[PBEsol] lattice diffusion of C in fcc Ag (remark: the same calculation in r2SCAN missed its lab check): migration barrier of the interstitial C = 0.94 eV
[r2SCAN] diffusion of carbon atoms along the Σ9 coincidence-site-lattice symmetric tilt boundary (221)[1-10] in fcc rhodium (remark: this method missed its lab check): migration barrier of the interstitial C (along [1-10]) = 0.47 eV, migration barrier of the interstitial C (along [11-4]) = 1.82 eV